Computed values

Hf-Pd-Cu-Sn compound HfPdCuSn$_2$ (space group I-4m2, #119) by r2SCAN+SOC => formation energy -0.11 eV atom⁻¹
Li5Ga4 (space group P-3m1) by DFT-r2SCAN => formation energy -0.37 eV atom⁻¹
Hf-Ir-Cu compound HfIrCu (space group Cmcm, #63) by SCAN+rVV10 (remark: doubtful: it includes the strain energy of another functional's geometry) => formation energy -0.73 eV atom⁻¹
BiGaTe$_3$ (bismuth gallium telluride) (space group Cmc2$_1$, #36) by PET-OMat-S+D3(BJ) (machine-learned potential) => formation energy -0.21 eV atom⁻¹
Ba-Zn-Cd compound BaZnCd$_3$ (space group I4mm, #107) by DFT (LDA) => formation energy -0.25 eV atom⁻¹
Cs$_3$F$_2$I (space group P-3m1, #164) by rSCAN (remark: doubtful: it includes the strain energy of another functional's geometry) => formation energy -2.43 eV atom⁻¹
BaCo2GeP (space group I4mm) by BLYP (remark: doubtful: it includes the strain energy of another functional's geometry) => formation energy -0.55 eV atom⁻¹
BaLaF$_5$ (barium lanthanum fluoride) (space group C2/c, #15) by DFT-PBEsol => formation energy -4.04 eV atom⁻¹
In2Al2As3Sb (space group R3m) by DFT-PBEsol => formation energy -0.22 eV atom⁻¹
K$_2$Na$_4$BiAs (potassium sodium bismuth arsenide) (space group Pmm2, #25) by DFT-r2SCAN => formation energy -0.50 eV atom⁻¹
tialite (Al$_2$TiO$_5$) by DFT (LDA) (remark: doubtful: it includes the strain energy of another functional's geometry) => formation energy -3.36 eV atom⁻¹; vs measured: formation enthalpy -2607.1 kJ/mol (rhomb, 298 K)
Rb$_2$LuScS$_4$ (rubidium lutetium scandium sulfide) (space group P-3m1, #164) by r2SCAN+D3(BJ) => formation energy -2.15 eV atom⁻¹
YRu$_2$SiP (space group I4mm, #107) by r2SCAN+rVV10 => formation energy -1.12 eV atom⁻¹
WMoPtNi (space group Pmmm) by DFT-HSE06 => formation energy -0.04 eV atom⁻¹
MoIr$_2$Si$_2$ (molybdenum iridium silicide) (space group P-3m1, #164) by DFT (LDA) => formation energy -0.33 eV atom⁻¹
RbScMnCl6 (space group P312) by DFT (LDA) (remark: doubtful: it includes the strain energy of another functional's geometry) => formation energy -1.97 eV atom⁻¹
In$_2$Al$_5$P$_3$Sb$_4$ (space group R3m, #160) by DFT-PBEsol => formation energy -0.17 eV atom⁻¹
Zr-Ir-Co-Al compound ZrIrCoAl (space group F-43m, #216) by DFT-PBEsol => formation energy -0.72 eV atom⁻¹
HfZr$_3$C (hafnium zirconium carbide) (space group Pm-3m, #221) by DFT (LDA) => formation energy -0.28 eV atom⁻¹
HfTa$_2$N (hafnium tantalum nitride) (space group P4/nmm, #129) by r2SCAN+D3(BJ) => formation energy -0.94 eV atom⁻¹
InB$_4$NSb$_4$ (space group R3m, #160) by r2SCAN+SOC => formation energy 0.21 eV atom⁻¹
KHBr2 (space group I4/mcm) by DFT-PBEsol => formation energy -1.16 eV atom⁻¹
SrEuAu$_2$P$_2$ (strontium europium gold phosphide) (space group Imm2, #44) by DFT-r2SCAN => formation energy -1.06 eV atom⁻¹
Hf-Pd-Cu compound Hf$_2$PdCu (space group P4/mmm, #123) by rMS-RPBEl => formation energy -0.40 eV atom⁻¹
Mo2IrRh (space group Pmm2) by mBEEF (remark: doubtful: it includes the strain energy of another functional's geometry) => formation energy -0.29 eV atom⁻¹
K$_2$AlH$_5$ (potassium aluminum hydride) (space group P4/mmm, #123) by RPA@r2SCAN => formation energy -0.32 eV atom⁻¹
Au$_2$SnGeAs$_2$ (space group P1, #1) by AM05 (remark: doubtful: it includes the strain energy of another functional's geometry) => formation energy -0.07 eV atom⁻¹
Mg3CdSSeTe2 (space group Cm) by PET-MAD-S 1.6 (machine-learned potential) => formation energy -1.14 eV atom⁻¹
RbKAu$_2$SeS (space group Amm2, #38) by rev-vdW-DF2 (remark: doubtful: it includes the strain energy of another functional's geometry) => formation energy -0.74 eV atom⁻¹
Lu2SbTe (space group R3m) by rSCAN => formation energy -1.23 eV atom⁻¹
Ca$_3$SrTaNbO$_9$ (space group P3m1, #156) by DFT-PBEsol => formation energy -2.90 eV atom⁻¹
Ir-Ag-Cu compound IrAgCu$_3$ (space group Cm, #8) by DFT-PBEsol (remark: doubtful: it relaxed to a cell whose proportions differ from the given one's by over 8%) => formation energy 0.11 eV atom⁻¹